Compound; Symmetry; Case; Functional; Remark; Result
ZnTe; F-43m; As on Te's site, charge -1, no free-carrier scattering, 1e20 defects/cm³; HSE06 (partly with r²SCAN force constants) + T-matrix and Boltzmann transport; "the same calculation in r2SCAN missed its lab check on dopants that give free carriers; the defect's scattering is probably a little low"; lattice thermal conductivity at 300 K (with only the defect's force-constant change) 16.9 W/(m K)
3C-SiC; F-43m; Ti on C's site, charge +1, 1 unpaired electron, Ti relaxed off the site, like an interstitial beside a vacancy, no free-carrier scattering, 1e20 defects/cm³; r²SCAN + T-matrix and Boltzmann transport; "this method missed its lab check on dopants that give free carriers; leaves out scattering by the defect's spin or reorientation; may not be converged in the phonon mesh"; lattice thermal conductivity at 300 K (with only the defect's mass change) 303 W/(m K)
alpha-Ga2O3; R-3c; interstitial F, charge -1, no free-carrier scattering, 1e20 defects/cm³, averaged over directions; PBEsol (partly with r²SCAN force constants) + T-matrix and Boltzmann transport; "the same calculation in r2SCAN missed its lab check on dopants that give free carriers; the defect's scattering is probably a little low"; lattice thermal conductivity at 300 K (with only the defect's force-constant change, as if it had no mass) 14.4 W/(m K)
GaN; -; point defect Na(Ga), charge state +1, 3 unpaired electrons, free-carrier scattering neglected, defect concentration 1 × 10²⁰ cm⁻³, directionally averaged; HSE06 (partly with r²SCAN force constants) + T-matrix and Boltzmann transport; "the same calculation in r2SCAN missed its lab check on dopants that give free carriers; the defect's scattering is probably a little low; leaves out scattering by the defect's spin or reorientation; the change in the bonds probably reaches beyond the atoms calculated; from a small supercell, whose images affect the defect strongly"; lattice thermal conductivity at 300 K (with only the defect's force-constant change) 76.1 W/(m K)
MgO; Fm-3m; Cu on Mg's site, neutral, 1 unpaired electron; r²SCAN + T-matrix and Boltzmann transport; "this method missed its lab check; leaves out scattering by the defect's spin or reorientation"; "lattice thermal conductivity at 300 K (1e17 defects/cm³) 53.8 W/(m K); lattice thermal conductivity at 300 K (1e18 defects/cm³) 53.6 W/(m K); lattice thermal conductivity at 300 K (1e19 defects/cm³) 52.0 W/(m K); lattice thermal conductivity at 300 K (1e20 defects/cm³) 42.9 W/(m K); lattice thermal conductivity at 300 K (1e21 defects/cm³) 22.5 W/(m K)"
rhombohedral ZnInGaO4; R3m; vanadium at the Zn position, ordered structure, charge state +1, 2 unpaired electrons, phonon-carrier scattering neglected, directionally averaged; HSE06 (partly with r²SCAN force constants) + T-matrix and Boltzmann transport; "the same calculation in r2SCAN missed its lab check on dopants that give free carriers; the defect's scattering is probably a little low; leaves out scattering by the defect's spin or reorientation; the real, disordered material conducts heat much less well"; "lattice thermal conductivity at 300 K (1e17 defects/cm³) 24.6 W/(m K); lattice thermal conductivity at 300 K (1e18 defects/cm³) 24.6 W/(m K); lattice thermal conductivity at 300 K (1e19 defects/cm³) 24.5 W/(m K); lattice thermal conductivity at 300 K (1e20 defects/cm³) 23.4 W/(m K); lattice thermal conductivity at 300 K (1e21 defects/cm³) 18.5 W/(m K)"
bixbyite In2O3; Ia-3; Cd on In's site, C2-symmetric In site, charge -1, no free-carrier scattering, 1e20 defects/cm³; r²SCAN + T-matrix and Boltzmann transport; this method missed its lab check on dopants that give free carriers; lattice thermal conductivity at 300 K (with only the defect's mass change) 13.4 W/(m K)
rutile SnO2; -; point defect Mg(Sn), q = -1, spin 1/2, defects at 1×10²⁶ m⁻³, phonon-electron scattering omitted, mean over crystal directions; r²SCAN + T-matrix and Boltzmann transport; "this method missed its lab check on dopants that give free carriers; leaves out scattering by the defect's spin or reorientation; the change in the bonds probably reaches beyond the atoms calculated; sensitive to a small gap between the defect's levels"; lattice thermal conductivity at 300 K (with only the defect's mass change) 40.5 W/(m K)
cubic BAs; F-43m; interstitial Mo, neutral, 1e20 defects/cm³; r²SCAN + T-matrix and Boltzmann transport; this method missed its lab check; lattice thermal conductivity at 300 K (with only the defect's force-constant change, as if it had no mass) 91.4 W/(m K)
AlN; -; point defect Ti(i), charge state +2, 2 unpaired electrons, free-carrier scattering neglected, defect concentration 1 × 10²⁰ cm⁻³, directionally averaged; PBEsol (partly with r²SCAN force constants) + T-matrix and Boltzmann transport; "the same calculation in r2SCAN missed its lab check on dopants that give free carriers; the defect's scattering is probably a little low; leaves out scattering by the defect's spin or reorientation"; lattice thermal conductivity at 300 K (with only the defect's force-constant change, as if it had no mass) 156 W/(m K)
GaP; -; point defect Cl(P), charge state 0, optimized geometry with off-center Cl; r²SCAN + T-matrix and Boltzmann transport; "this method missed its lab check; rough, as an atom is too loosely held to be harmonic"; "lattice thermal conductivity at 300 K (1e17 defects/cm³) 102 W/(m K); lattice thermal conductivity at 300 K (1e18 defects/cm³) 87.7 W/(m K); lattice thermal conductivity at 300 K (1e19 defects/cm³) 54.1 W/(m K); lattice thermal conductivity at 300 K (1e20 defects/cm³) 24.0 W/(m K)"
zincblende GeSi; -; point defect F(i), modeled as ordered, q = +1 defects at 1E20/cm³, no phonon scattering by electrons or holes; r²SCAN + T-matrix and Boltzmann transport; "this method missed its lab check on dopants that give free carriers; the real, disordered material conducts heat much less well; rough, as an atom is too loosely held to be harmonic; its structure depends on the supercell's size"; "lattice thermal conductivity at 300 K (free paths limited by boundaries to 20 nm) 8.44 W/(m K); lattice thermal conductivity at 300 K (free paths limited by boundaries to 100 nm) 19.1 W/(m K); lattice thermal conductivity at 300 K (free paths limited by boundaries to 1000 nm) 38.0 W/(m K)"